DFT results

VTaIn₂O₈ (Amm2, no. 38) by PBE0 (remark: doubtful: it includes the strain energy of another functional's geometry) → mixing energy relative to InVO₄ and InTaO₄ in the Cmcm structure 9.896 meV/atom